Simulation summary

## AsGa2AlSb4 [P-4m2]
DFT-LDA results
electronic DOS g(E_F): 0.149 states/eV per atom

## A15 V3Ga, at 4 GPa
DFT (PBE) results
electronic DOS g(E_F): 2.114 states/eV per atom

## MnFeBr4, ultrathin sheet
DFT-LDA results
electronic DOS g(E_F): 1.064 states/eV per atom
near-E_F spin polarization: -99.95 %
maximum atom-resolved spin moment: 4.320 Bohr magnetons

## osbornite (TiN), +2% uniaxial strain along [001], other dimensions held
PBE+D3(BJ)-ATM results
electronic DOS g(E_F): 0.426 states/eV per atom
⟨v_F⟩: 7.061 10⁵ m/s
strain-induced change in total energy: 7.128 meV/atom
axial stress under uniaxial loading (tensile positive): 11.56 GPa

## InBSbAs [Pmm2]
r2SCAN meta-GGA results
electronic DOS g(E_F): 0.482 states/eV per atom
⟨v_F⟩: 6.291 10⁵ m/s

## RuNiAl2 [P4/mmm]
DFT (PBEsol) results
electronic DOS g(E_F): 0.343 states/eV per atom
⟨v_F⟩: 5.443 10⁵ m/s

## WVS2Se2 [P3m1], on the lattice of WMoS2Se2
PBE+D3(BJ) results
electronic DOS g(E_F): 0.233 states/eV per atom
near-E_F spin polarization: -57.63 %
maximum atom-resolved spin moment: 0.669 Bohr magnetons

## MoSiC2 [P-4m2]
SCAN results
electronic DOS g(E_F): 0.674 states/eV per atom
⟨v_F⟩: 4.002 10⁵ m/s